GGA-PBE predicts that tetragonal TiS in P4/nmm (at the lattice parameters of ZrS) has a mean distance to the nearest neighbour of 2.458 Å and a mean distance from the Ti site to its 6 nearest neighbours of 2.656 Å. GGA-PBE gives L12 PdCu3 a lattice constant a of 3.729 Å, a density of 9.513 g/cm³ and a mean distance to the nearest neighbour of 2.637 Å. Experimentally, it has a = 3.662 Å (α', ordered Cu3Au type).